When nitrogen substituted for oxygen at the head-to-tail 90° domain wall on the (011) plane of HfO₂ (space group Pca2_1) (a twin that exchanges b and c, by the operation (a,c,b), charge -1, defect at (0.25, 0.75, 0.25) of the non-polar parent's cell, O site 3-fold in one domain and 4-fold in the other, one defect per 74 Å² of wall, wall moving with oxygen staying in its cation tetrahedron) is calculated with r²SCAN on r²SCAN+rVV10 geometries (remark: not checked against measurements), the barrier for the same area of wall without the defect is 0.064 eV.
When I substituting for one Al atom at a depth of 2.5 Å in Al/Sc-terminated Al₃Sc(111) is calculated with r²SCAN+rVV10 on rescaled rev-vdW-DF2 geometries (remark: the same calculation in rev-vdW-DF2 missed its lab check on pure metals; metastable, as the impurity lies over 1 eV lower away from the site), the substitution energy (I taken from gaseous HI minus ½ H2, Al returned to solid Al) is 1.85 eV and the segregation energy (from the like site 4.9 Å deep, negative if this site is favored) is -0.46 eV.
We ran PBEsol on anatase-type TiO₂ with Ti-site co-doping by 1 Al and 1 Sb per 16 formula units (lowest in energy of the arrangements tried, cell shape and volume relaxed) (remark: the same calculation in r2SCAN+rVV10 missed its lab check; these methods wrongly put other TiO2 phases below rutile) and found that its energy relative to the rutile phase is -24.8 meV per formula unit.
We ran r2SCAN on the (011̄2) surface of aluminum nitride (space group P6₃mc, no. 186) (wurtzite, 18.3 Å thick slab, stepped cleavage in a 6.21 × 7.96 Å surface cell with a 67° cell angle, Al atom 0.07 Å beneath the topmost atom of one of the two surfaces) (remark: may depend on the slab's thickness) and found that its Bader charge is 2.34 e and its shortest Al-N distance is 1.768 Å.
We ran HSE06 on the bismuth–vacancy pair moving on the silicon sublattice in 4H-silicon carbide (path: the lowest for long-range travel within one plane, charge +1) (remark: a rival form or path lies close; the supercell may bias an open shell's anisotropy; not checked against measurements) and found that its slope of the migration barrier with tensile biaxial strain in the (001) plane is -336 meV/%, its slope of the migration barrier with tensile strain under uniaxial stress along [100] (minimum over orientations) is -204 meV/% and its slope of the migration barrier with tensile strain under uniaxial stress along [100] (maximum over orientations) is -23 meV/%.
We ran HSE06 on r²SCAN geometries on an O atom (bonded to 2 Ga and 1 Zn; 3.50 Å from the defect) at an O vacancy holding two H (charge 0; as two H on metals; the missing O was bonded to 2 Ga and 1 Zn; nearest metals Ga at 1.9 Å, Zn at 2.1 Å, Ga at 2.5 Å, Ga at 3.1 Å and Zn at 3.4 Å) in amorphous InGaZnO₄ (remark: such values missed their lab check; a learned potential made the glass) and found that its quadrupole coupling C_Q of ¹⁷O is 4.38 MHz.
We ran rev-vdW-DF2 on the reaction Pt(acac)* → Pt* + acac* on Pt(111) (acac: acetylacetonate) and found that its Pt-O distance in the transition state (breaking bond) is 3.33 Å, its magnitude of the transition state's imaginary frequency (rigid slab) is 68 cm-1, its net Bader charge on the adsorbate in the transition state is -0.21 e and its zero-point correction to the forward barrier is -0.06 eV.
When the Σ5 (310)[001] symmetric tilt coincidence-site-lattice boundary in CsCl-type NiAl with Cl occupying the Ni site (X_Ni substitutional at the GB, distance to GB plane 0.6 Å, one X atom per 0.78 nm²) is calculated with r2SCAN (remark: not checked against measurements; the solute relaxes over 1 Å off that site), the segregation energy from a substitutional site in bulk NiAl (negative if bound) is -2.00 eV.